First-principles data

Task: estimate the r2SCAN result for ordered Zr2BiAs0.5P0.5 (P-3m1, trigonal).
Answer: volume-normalized absorption cross section of a small nanosphere in water (400–700 nm) 12 μm²/μm³ and volume-normalized absorption cross section of a small nanosphere in water (700–1350 nm) 5.7 μm²/μm³

Task: estimate the r2SCAN result for Pb6(Te2O6)(TeO3)2Br4 (C2/m, monoclinic).
Answer: number of 6s electrons per lead atom in filled states 1.9, centre of gravity of the occupied Pb 6s states with respect to the top of the valence band -5.49 eV, number of 6p electrons per lead atom in filled states 0.9, centre of gravity of the occupied Pb 6p states with respect to the top of the valence band -2.90 eV, number of 5s electrons per tellurium atom in filled states 1.4 and centre of gravity of the occupied Te 5s states with respect to the top of the valence band -8.69 eV

Task: estimate the r2SCAN result for LaRuIrB2 (I-4m2, tetragonal).
Answer: resistivity × MFP, worst axis 34.7 ×10⁻¹⁶ Ω m²

Q: What does r2SCAN give for the 193Ir Mössbauer spectrum of Pd2IrSe2 (Ibam)?
A: The Ir isomer shift relative to Ir metal is -1.13 mm/s.

Q: What does r2SCAN give for Sr4AuZn (P4/mmm, tetragonal)?
A: The nearest-neighbour Sr–Au distance is 3.31 Å and the nearest-neighbour Sr–Zn distance is 3.35 Å.

Task: estimate the r2SCAN result for Ca2Au3Al5 (Cmc21, orthorhombic).
Answer: formation energy per atom -0.60 eV per atom

Task: estimate the r2SCAN result for ordered Ga0.25Al0.75N (Pm, monoclinic).
Answer: electron effective mass along the b axis 0.29 mₑ, electron mass 33° off the c-axis 0.29 mₑ and conduction-band effective mass 33° off the bc-plane normal 0.31 mₑ

Q: What does r²SCAN shifted to the HSE06 gap give for Tl2Pd3PtS6 (P-3m1, trigonal)?
A: The n(0) is 3.37, the clamped-ion dielectric permittivity ε(∞) is 11.4, the RI at 589 nm is 4.68, the static electronic birefringence is 0.221, the Δn(589 nm) is 0.204 and the direct absorption edge (α = 1 μm⁻¹) is 1.92 eV.